With MACE-MPA-0 (machine-learned potential), we obtain for CuNiSn [P-62m] a bulk modulus of 115 GPa.

Calculations on La₃CdO [Pm-3m] with MACE-MPA-0 (machine-learned potential) yield a bulk modulus of 60 GPa.

Calculations on BaAl₂TiO₆ [R-3] with PBEsol yield a bulk modulus of 118 GPa.

Calculations on TaMo6 [I4/mmm] with EAM (force field) yield a bulk modulus of 252 GPa.

Calculations on Y2CoPd3 [R-3m] with MACE-MPA-0 (machine-learned potential) yield a bulk modulus of 110 GPa.

Calculations on Ba₂PtCu [P2₁/m] with r²SCAN yield a bulk modulus of 29 GPa.

Calculations on CdSnCl₆ [R-3] with optB88-vdW yield a bulk modulus of 34 GPa.

With HSE06, we obtain for Ta₄Fe₂NiPtSn₄ [I-4] a bulk modulus of 183 GPa.

Calculations on TaNb₂TiCo₈ [P3m1] with MACE-MPA-0 (machine-learned potential) yield a bulk modulus of 202 GPa.

With vdW-DF2, we obtain for PtCuO₂ [P2/m] (on the lattice of PtAgO2) a bulk modulus of 56 GPa.

Calculations on Co6AlGaSi4 [P6/mmm] with PET-OMat-S (machine-learned potential) yield a bulk modulus of 164 GPa.

Calculations on Ca₂BiSbO₆ [C2/m] with SevenNet-l3i5 (machine-learned potential) yield a bulk modulus of 128 GPa.

With PET-MAD-S 1.6 (machine-learned potential), we obtain for Pd₇Cd [Fm-3m] a bulk modulus of 159 GPa.

Calculations on ZrSeS₄ [P2/m] with HSE06+D3 yield a bulk modulus of 30 GPa.

With SevenNet-l3i5 (machine-learned potential), we obtain for CoGaAl [P4₂/mmc] a bulk modulus of 130 GPa.

Calculations on FeNi9Li2 [P4/mmm] with PET-OMat-S (machine-learned potential) yield a bulk modulus of 150 GPa.

With PBEsol, we obtain for ScPt2Ga [Cmcm] a bulk modulus of 164 GPa.

With r²SCAN, we obtain for NbCrPt₆ [P-6m2] a bulk modulus of 252 GPa.

Calculations on HgAlSbSe [R3m] with PBEsol yield a bulk modulus of 51 GPa.

With PET-OMat-S (machine-learned potential), we obtain for La₃Pt₇Pd₂ [R-3m] a bulk modulus of 141 GPa.

With MACE-MPA-0 (machine-learned potential), we obtain for PtCo₂Cu₂Al₅ [C2/m] a bulk modulus of 142 GPa.

With PBEsol, we obtain for Rb₄CdAs₂ [R-3m] (on the lattice of K4CdAs2) a bulk modulus of 22 GPa.

With PET-MAD-S 1.6 (machine-learned potential), we obtain for Sn₃Sb₂Se₆ [P-31m] a bulk modulus of 41 GPa.

Calculations on Ni₉ZnAs₂ [P4/mmm] with SevenNet-0 (machine-learned potential) yield a bulk modulus of 160 GPa.

With PBEsol, we obtain for Pb₂HfS₄ [Pbam] a bulk modulus of 48 GPa.

With r²SCAN, we obtain for Zn₃PbHg₂S₆ [P1] (on the lattice of Zn3CdHg2S6) a bulk modulus of 76 GPa.

Calculations on Au₃PSe₄ [Pmn2₁] with PET-OMAD-S (machine-learned potential) yield a bulk modulus of 41 GPa.

Calculations on CoCu₂Pt₂Pd₄ [Imm2] with EAM (force field) yield a bulk modulus of 205 GPa.

With EAM (force field), we obtain for Ti₄FePd₃ [P4/mmm] a bulk modulus of 124 GPa.

With PBEsol, we obtain for ZrNbAg₁₂Sb₂ [I4/mmm] (on the lattice of ZrNbPd12Sb2) a bulk modulus of 231 GPa.

With SevenNet-l3i5 (machine-learned potential), we obtain for CrNi₃Se₂S₂ [Cmm2] a bulk modulus of 36 GPa.

With PET-OMat-S (machine-learned potential), we obtain for Sc₂MoO₆ [I-42m] a bulk modulus of 142 GPa.